| crystal | space group | system | method | remark | result | observed |
|---|---|---|---|---|---|---|
| hydroxylated ZrO2(-111) in the monoclinic phase, with 4.5 bridging OH/nm² | - | bis(ethylcyclopentadienyl)ruthenium adsorbed on a full inhibitor layer of (dimethylamino)trimethylsilane (bound by SiMe3(NMe2) + H* → SiC3H9* + C2H7N; 3.0 per nm²), in-plane cell area 1.33 nm², pressure of the gas 10 Pa | transition-state theory on rev-vdW-DF2//r²SCAN+rVV10 | not checked against measurements; with estimated vibrations | log10 of the equilibrium fractional coverage by the intact molecule, ignoring reactions (250 °C) -10.3 | - |
| gaseous C6H5Cl | - | name: chlorobenzene | PBE0-D3(BJ)//ωB97X-D3(BJ) | - | vertical ionization energy 9.02 eV; adiabatic ionization energy 8.83 eV | - |
| CuAl2 (copper dialuminide) | I4/mcm, tetragonal | - | DFT (r2SCAN) | - | lattice constant a 5.994 Å; lattice constant c 4.793 Å | a = 6.062, c = 4.89 Å (tetragonal) |
| antipolar orthorhombic (Pbca) Hf0.5Zr0.5O2 with Gd on 6.25% of the cation sites, Ce on 3.12% of the cation sites and compensating vacancies on 1.56% of the O sites | - | stress-free, one quasi-random Zr15Hf14Gd2CeO63 cell | DFT (LDA) | not checked against measurements | shortest edge of the pseudocubic cell 5.007 Å; middle edge of the pseudocubic cell 5.061 Å; longest edge of the pseudocubic cell 5.210 Å | - |
| pristine surface of amorphous InGaZnO4 | - | N atom (bonded to 2 C and Hf, and to Ga of the surface) of intact adsorbed Hf(NMe2)4, coverage 0.86 × 10¹⁴ cm⁻² | PBEsol ΔSCF on r²SCAN+rVV10 geometries | not checked against measurements; one small patch, and a learned potential made the glass; partly dissociated, with a bond stretched by over 18% | core-level N 1s binding-energy shift (relative to N bonded to 2 C and Hf in gaseous Hf(NMe2)4) 1.05 eV | - |
| P_Se in free-standing monolayer penta-PdSe2 | - | - | hybrid DFT (HSE06) | such sites, shapes and spins missed their lab check | net spin moment (charge -1) 0.0 μB; distance from the P atom to its nearest neighbour, Se (charge -1) 2.31 Å; Bader charge of the P atom (charge -1) 0.10 e | - |
| InP (indium phosphide) | F-43m, cubic | (111) ISF, 2×10²⁰ h⁺/cm³ in the valence band | PBEsol on r²SCAN geometries | not checked against measurements | fault energy 19.7 mJ/m² | - |
| elementary step *SiCH3 + *H → *CH4 + *Si on the Si-terminated (011) surface of PtSi (b < a < c setting) | - | - | r²SCAN+rVV10//rev-vdW-DF2 | the same calculation in rev-vdW-DF2 missed its lab check | activation barrier from the separately adsorbed reactants 2.08 eV | - |
| O-Mo(NMe2)3* on amorphous Al2O3 (7.2 OH nm⁻²) formed from Mo(NMe2)4 and O-H* by HNMe2 elimination | - | reaction Mo(NMe2)3* + H2 → MoH(NMe2)2* + HNMe2, cell footprint 1.11 nm² | HSE06-D3(BJ)//r²SCAN+rVV10 | not checked against measurements; a structure isn't fully relaxed; one patch of a glass that a learned potential made; the path was followed in a higher electronic state; the precursor's own reaction is doubtful; the slab has a lower form | reaction energy (from the separated reactants to the adsorbed products) -0.93 eV | - |
| CoSi2 (cobalt disilicide) | Fm-3m, cubic | fluorite structure, [100] tension at a constant hydrostatic pressure of 4 GPa, other stress components relaxed, stress and strain relative to the hydrostatic state | DFT (r2SCAN) | run without spin, though a magnetic state lies lower at the highest stress; past the first instability in r2SCAN | true tensile stress (at 45% tensile strain) 44.0 GPa; true tensile stress (at 47.5% tensile strain) 45.0 GPa; true tensile stress (at 50% tensile strain) 45.8 GPa; true tensile stress (at 52.5% tensile strain) 46.4 GPa; true tensile stress (at 55% tensile strain) 46.8 GPa; true tensile stress (at 57.5% tensile strain) 47.0 GPa | - |
| Cu (copper) | Fm-3m, cubic | Si_Cu–P_Cu defect pair, 108-site supercell, pair separation 3.70 Å, lattice-site separation 3.57 Å, 4 common host neighbors | RPBE on rescaled r²SCAN geometries | the same calculation in r2SCAN missed its lab check on indium's pairs in Cu and Ag; may not be converged with the k-mesh | binding energy (positive if they attract) 0.022 eV | - |
| pair of Mg and Hf atoms, each substituting for Al, at the 180° domain wall on the (21-30) plane of wurtzite AlN | - | IDB* wall with one kink per 2.5 unit cells, moving by kink propagation, q = 0, defect sites (0.333, 0.667, 0) and (-0.667, -0.333, 0) in the non-polar parent cell, wall area per defect 82 Å² | r²SCAN+rVV10 | not checked against measurements | highest overall climb for the wall to pass the defect (easier direction) 1.153 eV; highest overall climb for the wall to pass the defect (harder direction) 1.197 eV; barrier for the same area of wall without the defect 1.025 eV | - |
| gas-phase abstraction Ru(cymene)(tmm) + H → Ru(cyclo[C(CH(CH2)(CH3))CHCHC(CH3)CHCH])(tmm) + H2 | - | cymene: p-cymene, tmm: trimethylenemethane | ωB97M-V//ωB97X-D3(BJ) | this method missed its lab check on transition metals' reaction enthalpies | reaction enthalpy at 298 K -7.8 kJ/mol; Gibbs energy of reaction at 100 °C and 1 bar -16.8 kJ/mol; Gibbs energy of reaction at 200 °C and 1 bar -19.6 kJ/mol; Gibbs energy of reaction at 300 °C and 1 bar -22.5 kJ/mol; Gibbs energy of reaction at 400 °C and 1 bar -25.5 kJ/mol | - |
| reaction ReO2(g) + e⁻ → ReO(g) + O⁻(g) | - | - | CCSD(T)//ωB97X-D3(BJ) | not checked against measurements; a ground state's spin is unsure; lacks the spin-orbit correction | thermochemical threshold energy at 0 K 5.41 eV | - |
| gaseous TeO(OH)2 | - | name: dihydroxooxotellurium | binary-encounter-Bethe (BEB) theory on Hartree-Fock orbitals with an ωB97M-V threshold | not checked against measurements | electron-impact ionization rate coefficient (Maxwellian electrons, kT = 2 eV) 1.1e-16 m³/s; electron-impact ionization rate coefficient (Maxwellian electrons, kT = 3 eV) 1.1e-15 m³/s; electron-impact ionization rate coefficient (Maxwellian electrons, kT = 5 eV) 8.2e-15 m³/s; electron-impact ionization rate coefficient (Maxwellian electrons, kT = 10 eV) 4.9e-14 m³/s | - |
| NiSi | Pnma | randomly placed Si atoms on Ni sites, 3.1 per 100 lattice sites, or 6% of the Ni sites | DFT (PBEsol) | a cell changed shape, which a film might not allow | shortest distance from Ni to the nearest Ni 2.45 Å; shortest distance from Ni to the nearest Si 2.20 Å; shortest distance from Si to the nearest Si 2.32 Å | - |